Calculated properties

Formula	System	Theory	Remark	Mixing energy relative to isostructural PbSnBr$_4$ and PbSnI$_4$ sheets [meV atom⁻¹]
Br$_2$I$_2$PbSn	sheet	PBEsol	-	5.820
ordered PbSnI$_{1.5}$Br$_{2.5}$	sheet	PET-OMat-S (machine-learned potential)	doubtful: the cells may differ in a second way, such as a distortion that only some of them made, so their differences needn't come from the stated change	1.709